Simulation summary

iridium (Ir) (Fm-3m, no. 225), Cu_Ir-N_i pair, separated by 4.25 Å, 1 host atom adjacent to both, 4 Ir around N, 108-site supercell | r2SCAN | nearest N–Ir separation 1.91 Å